{"formula": "Cs₂F₄Mg", "sg": "I4/mmm", "xc": "r2SCAN", "electron density-of-states effective mass [mₑ]": 0.49, "electron effective density of states (Nc) at 300 K [per cm³]": 8.5e+18, "splitting between the lowest and second-lowest conduction bands [eV]": 0.21, "effective mass of a hole (m*_h) [mₑ]": 3.8, "effective hole mass for density of states calculations [mₑ]": 8.1, "effective density of states in the valence band at 300 K [per cm³]": 5.7e+20}